- Ta4Ru2NiPdSn4 [I-4, tetragonal]: DFT-PBEsol directional harmonic mean hole mass ⟨1/m_h*⟩⁻¹ 0.549 m_0, Hill shear modulus 73.14 GPa, polycrystalline Young's modulus (Hill) 192.4 GPa, highest zone-center phonon frequency of the computed cell 247.9 cm^-1, energy relative to the composition-weighted average of Ta2RuNiSn2 and Ta2RuPdSn2 in their I-42d forms 2.688 meV per atom, Poisson's ratio (Hill) 0.315
- NiBiF5 [C2/c, monoclinic]: PBEsol+DMFT (remark: not the ground state) largest paramagnetic-state d-shell local moment at long times 1.927 μ_B, maximum equal-time d-shell moment 1.946 μ_B
- Mo (molybdenum), lithium substitutional (LiMo), 1 in every 32 substituted: DFT-PBEsol (remark: doubtful) density of electronic states g(E) within roughly 0.4 eV on either side of the Fermi level 0.597 states/eV per atom
- ZrIn2Ga [P4/mmm], neutral In-on-Ga antisite, 32-atom cell: DFT-r2SCAN mean radial displacement of the defect's first coordination shell (positive outward) 0.042 Å, maximum host-atom displacement 0.088 Å
- TiTaNiAu [P4mm, tetragonal], substitutional copper on the nickel site (CuNi), 1 in every 8 substituted: HSE12s density of electronic states g(E) within roughly 0.4 eV on either side of the Fermi level 0.380 states/eV per atom
- ordered Hg0.4Zn0.6S0.4Te0.6 [Imm2, orthorhombic]: DFT-r2SCAN formation energy per atom -0.46 eV atom⁻¹
- Mg3IrAu2(110) [P4/mmm, tetragonal], 8.8-Å-thick slab: DFT-PBEsol (remark: doubtful) density of electronic states g(E) within roughly 0.2 eV on either side of the Fermi level 0.456 states/eV per atom
- Yb2CdS4 [I41/amd], neutral Cd vacancy, 28-atom cell, from the pure elements: DFT-HSE06 (remark: doubtful: it includes the strain energy of another functional's geometry) formation energy E_f 4.76 eV
- HfFeNiSi2 [I-4m2], (100) surface, 7.4 Å film: DFT-PBEsol vacuum work function 4.65 eV
- YSc2Ga3N6 [C2/m], neutral N vacancy (site 2 of 2), 36-atom cell, from the pure elements: vdW-DF3-opt1 formation energy E_f 3.47 eV
- Sc3CoAg2 [Cmmm], (010) surface, 20.5 Å film: HSE12s (remark: doubtful: it includes the strain energy of another functional's geometry) surface energy σ 1.46 J/m^2
- CdZnSnSe4 [I-4, tetragonal]: DFT-HSE06 cell length a 5.856 Å, lattice constant c 11.34 Å
- La2CoCuO6 [R-3, rhombohedral]: DFT-r2SCAN (remark: doubtful) formation energy per atom -2.41 eV atom⁻¹
- ordered Ba0.25Ca0.75Rh2In [R-3m, rhombohedral]: SevenNet-l3i5 (machine-learned potential) elastic stiffness c44 11.22 GPa, highest zone-center phonon frequency of the computed cell 227.2 cm^-1, energy relative to the composition-weighted average of BaRh2In and CaRh2In in their R-3m forms 14.06 meV per atom, Poisson's ratio (Hill) 0.343, polycrystalline longitudinal sound velocity 3.274 km s⁻¹, transverse sound velocity v_t of the polycrystalline aggregate 1.599 km s⁻¹
- WNi2Co [Ama2, orthorhombic]: DFT-HSE06 (remark: doubtful: the cells may be in different spin or electronic states, so their differences needn't come from the stated change) volume per atom 11.3 Å3/atom
- HfIrGe [P63mc, hexagonal], neutral vacant hafnium site (VHf), 36 atoms per supercell: DFT-r2SCAN mean radial displacement of the defect's first coordination shell (positive outward) -0.050 Å, maximum host-atom displacement 0.161 Å